Simulation summary

| crystal | space group | case | functional | remark | result | experiment |
|---|---|---|---|---|---|---|
| Si (elemental silicon) | No. 11 | C on a lattice site (C(Si)) (site 6 of 9), 1/36 substitution | RS-DDH | - | calculated widest gap near the Fermi level 0.861 eV; calculated gap between filled and empty levels 0.861 eV | undoped Si (Fd-3m): band gap = 1.1 eV (bulk) |
| MoNb | No. 129 | - | PET-OMAD-S (machine-learned potential) | - | elastic constant C44 47.72 GPa; Poisson's ratio (Hill average) 0.361; longitudinal speed of sound in a polycrystal 5.417 km/s; transverse speed of sound in a polycrystal 2.527 km/s; elastic Debye temperature 334.0 K | Nb0.5Mo0.5 (alloy, bcc, Im-3m): Debye temperature = 380 K (calorimetric) |
| Cu5ZrSc4 | No. 123 | - | MACE-MPA-0 (machine-learned potential) | without LO-TO splitting | highest zone-center phonon frequency 162 cm-1 | - |
| NiRu2W | No. 123 | - | BEEF-vdW | - | density of states within about 0.4 eV of the Fermi level 0.735 states/eV per atom | - |
| YRu2Ga2B | P4/mmm | - | WC | - | density of states within about 0.4 eV of the Fermi level 0.372 states/eV per atom | - |
| Sc6SiTe5 | No. 12 | (010)-oriented surface, 12.2-Å-thick slab | r²SCAN | - | surface energy 0.62 J/m2 | - |
| LaMg2As2 | - | (10-11)-oriented slab, film thickness ~10 Å, plane indexed on the ordered lattice, Sb replacing the outermost As atoms | PBEsol | - | mean distance to the nearest neighbour 2.765 Å; height between the outermost atoms 9.989 Å; distance from a replaced site to the nearest atom of the rest of the film 2.750 Å | - |
| Mg6CoNiO8 | P4/mmm | neutral O vacancy (next to 6 Mg), 32-atom cell | PBEsol | doubtful: the moment doesn't fit the electron count, so bands are partly filled on this k-mesh | density of states within about 0.4 eV of the Fermi level 0.338 states/eV per atom; spin polarisation near the Fermi level -61.77 %; net spin moment of the cell 7.643 μB; largest spin moment on one atom 2.274 μB | - |
| Mo8W | No. 139 | (101)-oriented surface, 8.9-Å-thick slab | HSE06 | doubtful: it includes the strain energy of another functional's geometry | surface energy 3.66 J/m2 | - |
| Bi2Se3O10 | No. 15 | Se-site Si (Si(Se)) (3-fold site), 1/6 substitution | r²SCAN | - | substitution energy -5.13 eV | - |
| Ca3Mg3In2Ga | P-62m | - | r²SCAN | - | lattice constant a 7.989 Å; lattice constant c 4.284 Å; density 3.454 g/cm³; mean distance to the nearest neighbour 3.042 Å; shortest distance between two atoms 2.860 Å | - |
| WMoSe2Te2 | Cm | sheet, 1 layer | rVV10 | - | formation energy -0.20 eV/atom | - |
| SnZr2 | No. 129 | - | r2SCAN+rVV10 | - | volume 22.8 Å³/atom | - |
| PtZrSe2Te2 | No. 156 | Se-site As (As(Se)) (next to 3 Zr), 1/8 substitution | r2SCAN+rVV10 | - | density of states within about 0.4 eV of the Fermi level 0.184 states/eV per atom | - |
| Al5CoIr4 | No. 123 | (110)-oriented surface, 4.2-Å-thick slab | HSE06 | doubtful: it includes the strain energy of another functional's geometry | surface energy 2.34 J/m2 | - |
| Ni2AgCuBa2F12 | No. 5 | - | HSE06 | - | largest spin moment on one atom 1.760 μB | - |
| ZnIn4P4S | R3m | (11-20) surface, 8.2 Å film | SCAN+rVV10 | doubtful: it includes the strain energy of another functional's geometry | surface energy 0.73 J/m2 | - |
| AlN | F-43m | Mo substituting for Al, 1 in 16 | PBEsol | doubtful: the moment doesn't fit the electron count, so bands are partly filled on this k-mesh | calculated widest gap near the Fermi level 2.479 eV; calculated gap between filled and empty levels 0.000 eV | undoped AlN (zinc blende, F-43m): band gap = 5.34 eV (indirect) |
| HfSb | No. 198 | - | HSE06 | - | bulk modulus 120 GPa | - |
| Ba3SrTa2O9 | P63/m | neutral Ba vacancy (6-fold site), 30-atom cell | HSE06 | - | calculated widest gap near the Fermi level 4.250 eV; calculated gap between filled and empty levels 0.000 eV; largest spin moment on one atom 0.375 μB | - |
| ZnIrScY | No. 216 | (110)-oriented surface, 4.7-Å-thick slab | vdW-DF3-opt1 | - | work function 3.26 eV | - |
| Al5Sb3Te3 | No. 25 | neutral Sb-site vacancy (V(Sb)) (site 2 of 2), supercell size: 44 atoms | MGGAC | - | net spin moment of the cell 1 μB; largest spin moment on one atom 0.156 μB | - |
| Al6NiCo3Ru2 | No. 47 | - | HISS | - | density of states within about 0.4 eV of the Fermi level 0.178 states/eV per atom | - |
| Mg2BaTeS2 | No. 71 | - | HSE06 | - | mean distance from Te to its 2 nearest neighbours 2.826 Å | - |
| AgW3 | No. 221 | - | PBEsol | - | density of states within about 0.4 eV of the Fermi level 0.583 states/eV per atom | - |
| Sr3SbBr3 | No. 221 | neutral Sb-on-Br antisite (Sb(Br)), supercell size: 28 atoms | PBEsol | doubtful: the moment doesn't fit the electron count, so bands are partly filled on this k-mesh | net spin moment of the cell 1.832 μB; largest spin moment on one atom 0.685 μB | - |
| MoNb2N3 | No. 187 | neutral Mo-on-Nb antisite (Mo(Nb)) (site 2 of 3), pure-element reservoirs, 48-atom supercell | HSE06 | doubtful: it includes the strain energy of another functional's geometry | formation energy 2.29 eV | - |
| Zn7NiY2 | No. 115 | neutral Ni-on-Zn antisite (Ni(Zn)) (site 5 of 5), pure-element reservoirs, 30-atom supercell | HSE06 | doubtful: it includes the strain energy of another functional's geometry | formation energy 0.00 eV | - |
| zinc-blende magnesium monosulfide | - | - | DD-PBE0 | - | calculated band gap 5.15 eV | - |
| SrAgO2 | C2/m | - | LDA | - | hole mass (harmonic mean over directions) 0.637 m_e | - |
| AgCaSr | No. 107 | neutral Sr-site vacancy (V(Sr)), supercell size: 27 atoms | PBEsol | - | density of states within about 0.4 eV of the Fermi level 0.862 states/eV per atom | - |
| Pd3Se | No. 63 | - | r2SCAN+SOC | - | density of states within about 0.2 eV of the Fermi level 0.345 states/eV per atom | - |